Computed values

Q: What does RPBE//r²SCAN+rVV10 give for the etch step (*Si)(*SiH)2SiH + HBr(g) → (*Si)(*SiH)SiHBr + *SiH2 (HBr breaking the Si-Si chain bond) on hydrogen-terminated silicon (110) with one Si-H bond per top-layer atom (1.25 nm² cell) (remark: not checked against measurements)?
A: The adsorption energy E_ads before reaction (negative = exothermic) is 0.05 eV and the energy of the product state with respect to the non-interacting reactants is 0.70 eV.